Simulation summary

Formula	Space group	Case	Method	Remark	Result
AgAlSc4Se8	P-42m	-1.2% [100] uniaxial strain	DD-r2SCANH	doubtful: the step to a band edge, which was taken from another method's bands, may not hold here	computed band-gap energy 2.90 eV
Al2Fe9Ge	P-3m1	-	PBEsol+DMFT	-	maximum dynamically screened moment of a d shell in the paramagnetic state 1.699 Bohr magnetons; max. instantaneous d moment 2.278 Bohr magnetons; quasiparticle mass enhancement 4.369
CdMnPdTi	Pmmm	+1.5% equibiaxial strain in (010), other strain components zero	PBEsol	doubtful	magnetic moment 0.31 μB per atom
CoFe3Ta4	P4/mmm	-	r²SCAN	-	polycrystalline transverse sound velocity 2.355 km/s; Debye temperature (elastic) 323.9 K
Ni2AuCuSn4	P-3m1	-	PET-OMat-S (machine-learned potential)	without LO-TO splitting	highest phonon wavenumber at q = 0 (without LO–TO splitting) 240 cm⁻¹
Nb2Te6W	C2/m	-	TM	doubtful	density of electronic states g(E) within roughly 0.2 eV on either side of the Fermi level 0.339 states/eV per atom
grumiplucite (Bi2HgS4)	-	-	PBEsol	-	ΔE_f -0.36 eV/atom
AuGaSeTe	P-6m2	-	r2SCAN+D3(BJ)	-	mass density 6.956 g/cm^3; ⟨d_NN⟩ 2.542 Å; a-axis length 4.047 Å; unit cell dimension c 15.93 Å; Au-site bond length averaged over the 4 nearest neighbours 2.633 Å
AgBaCoH6	F-43m	-	MACE-MPA-0 (machine-learned potential)	-	volume 11.4 Å³/atom
BiC3N6Y	Cm	-	DD-PBE0	-	median optical transition energy 6.779 eV
CGaTaTi	P-3m1	-	PET-MAD-S 1.6 (machine-learned potential)	-	stiffness matrix element C44 123.5 GPa; isotropic Poisson ratio (VRH) 0.225; longitudinal sound velocity v_l (polycrystalline) 5.680 km/s; polycrystalline transverse sound velocity 3.383 km/s; Debye temperature (elastic) 464.0 K
CrFe3Nb2	P6_3/mmc	+2.4% [0001] uniaxial strain	LDA	-	density of electronic states g(E) within roughly 0.4 eV on either side of the Fermi level 1.442 states/eV per atom; DOS spin polarization near E_F -8.62 %; max. atomic spin moment m_s 0.583 Bohr magnetons
In4GaN2As3	Cm	-	HSE06	doubtful: it includes the strain energy of another functional's geometry	ΔE_f -0.05 eV/atom
Ga2LuO6Sc	P-3	-	r²SCAN	-	mass density 6.618 g/cm^3; ⟨d_NN⟩ 1.980 Å; a-axis length 5.833 Å; unit cell dimension c 11.63 Å; avg. 1NN shell distance (Lu site) 2.267 Å
CuNi5	P-6m2	(0001) in-plane biaxial strain of -0.75%	PBEsol	-	strain energy 1.462 meV per atom; mean biaxial stress (tension positive) -3.285 GPa
AlCu5Hg2	I4/mmm	-	LDA	-	ΔE_f -0.02 eV/atom